{"formula": "LiHoO₂", "sg": "P2₁/c, No. 14", "xc": "r²SCAN", "√⟨u_a²⟩ of Li at 298 K [Å]": 0.149, "rms displacement of Li along the b axis at 298 K [Å]": 0.102, "298 K rms displacement ⟨u_c²⟩^(1/2) of lithium atoms [Å]": 0.171, "√⟨u_a²⟩ of Ho at 298 K [Å]": 0.066, "rms displacement of Ho along the b axis at 298 K [Å]": 0.065, "298 K rms displacement ⟨u_c²⟩^(1/2) of holmium atoms [Å]": 0.066}
{"formula": "BeAs₂", "sg": "C2/c, No. 15", "xc": "r²SCAN", "√⟨u_a²⟩ of Be at 298 K [Å]": 0.090, "rms displacement of Be along the b axis at 298 K [Å]": 0.090, "298 K rms displacement ⟨u_c²⟩^(1/2) of beryllium atoms [Å]": 0.090, "√⟨u_a²⟩ of As at 298 K [Å]": 0.077, "rms displacement of As along the b axis at 298 K [Å]": 0.077, "298 K rms displacement ⟨u_c²⟩^(1/2) of arsenic atoms [Å]": 0.077}
{"formula": "fluorapatite (Ca₅(PO₄)₃F)", "xc": "r²SCAN", "298 K rms displacement ⟨u_c²⟩^(1/2) of calcium atoms [Å]": 0.078, "root mean square atomic displacement (Ca, ⊥ c, 298 K) [Å]": 0.095, "298 K rms displacement ⟨u_c²⟩^(1/2) of phosphorus atoms [Å]": 0.071, "root mean square atomic displacement (P, ⊥ c, 298 K) [Å]": 0.070, "298 K rms displacement ⟨u_c²⟩^(1/2) of oxygen atoms [Å]": 0.106, "root mean square atomic displacement (O, ⊥ c, 298 K) [Å]": 0.109}
{"formula": "Cu2CdSnTe3Se", "sg": "Cm", "xc": "r²SCAN+rVV10", "√⟨u_a²⟩ of Se at 298 K [Å]": 0.115, "rms displacement of Se along the b axis at 298 K [Å]": 0.117, "298 K rms displacement ⟨u_c²⟩^(1/2) of selenium atoms [Å]": 0.114}